Simulation summary

Task: estimate the rev-vdW-DF2 result for a 5-layer stack of WS2 in AbA BcB AbA BaB AbA stacking (sites lettered from the bottom, anions in capitals) (remark: not checked against measurements).
Answer: interplanar spacing across the van der Waals gap between layers 1 and 2 from the bottom 3.051 angstrom, interplanar spacing across the van der Waals gap between layers 2 and 3 from the bottom 3.050 angstrom, interplanar spacing across the van der Waals gap between layers 3 and 4 from the bottom 3.056 angstrom and interplanar spacing across the van der Waals gap between layers 4 and 5 from the bottom 3.056 angstrom